Computed values

Crystal, Symmetry, Case, Theory, Remark, Result, experimental value
MnCoSn4, I422, +1.5% biaxial strain in the (110) plane, PBE, doubtful, calculated band gap 0.00 eV, -
HfZrTiN3, P3m1, -, MACE-MPA-0 (machine-learned potential), -, Voigt–Reuss–Hill shear modulus 135.9 GPa; VRH-averaged elastic modulus E 347.2 GPa; elastic constant C11 438.2 GPa; elastic constant C12 162.2 GPa; elastic constant C13 180.5 GPa; elastic constant C33 417.5 GPa, -
β-HgS, -, -, r2SCAN, -, compression modulus 58 GPa, "HgS (cinnabar, P3121): bulk modulus 19.4 GPa (diamond-anvil powder XRD)"
MnFeNi6, Fm-3m, -2.25% biaxial strain in the (001) plane, r2SCAN, -, density of states within about 0.2 eV of the Fermi energy 0.461 states/eV per atom; spin polarization P close to the Fermi level -38.81 %; largest atomic spin magnetic moment 3.405 μ_B, -
AgIn, P4/mmm, -, revPBE, -, calculated band gap 0.00 eV, -
CsCl-type MgLa, -, (001) in-plane biaxial strain of -3%, PET-OMAD-S (machine-learned potential), without LO-TO splitting, highest phonon wavenumber at q = 0 (without LO–TO splitting) 196 cm^-1, -
SnSi3, P-4m2, -, LAK, -, elastic constant C33 137.9 GPa; elastic constant C44 66.91 GPa, -
Pd₂Ge, Pnma, -, LDA (VWN), -, density of states within about 0.4 eV of the Fermi energy 0.224 states/eV per atom, -
Mg₂PtHg, P6₃/mmc, -, LDA, -, density of states within about 0.2 eV of the Fermi energy 0.435 states/eV per atom, -
Ti₄VCrC₄, C2/m, (001) in-plane biaxial strain of -1.2%, GFN1-xTB (tight binding), -, strain energy Es 2.825 meV atom⁻¹; average in-plane stress (σxx + σyy)/2 (tensile > 0) -4.205 GPa, -
Na₂TiWO₆, R3, under uniaxial strain of -1.5% in the [112̄0] direction, SevenNet-l3i5 (machine-learned potential), -, volume 11.6 Å³ per atom, -
Ru₂Cu, Fm3̄m, -, PBE, -, E_form 1.10 eV per atom, -
CdZn₂O₃, P6₃mc, -, PBEsol, -, lattice parameter a 3.315 Å; lattice parameter c 16.50 Å; mass density 6.159 g/cm3; average distance from each atom to its closest neighbor 1.990 Å, -
SrMnSbF, P4/nmm, under uniaxial strain of -3% in the [001] direction, PBEsol, -, calculated band gap 0.37 eV, -
rutile WO2, P42/mnm, -, LDA, -, density of states within about 0.2 eV of the Fermi energy 0.268 states/eV per atom, -
CoCuO₄, Amm2, -, rev-vdW-DF2, -, volume 9.1 Å³ per atom, -